OH-terminated α-cristobalite SiO$_2$(101) with 4.9 single Si-OH groups per nm², band of the C-C stretch of CH3 bonded to C (one mode per cell) at the reacting site after the step O-SiMe3* + ZnEt2 → O-ZnEt* + SiMe3Et (earlier: SiMe3(NMe2) binds at O-H and loses NMe2 as HNMe2), slab model with a cell area of 1.6 nm²; DFT-PBEsol (remark: not checked against measurements; the product may have lower forms); IR intensity per cell from the dynamic dipole normal to the surface 0.1 km/mol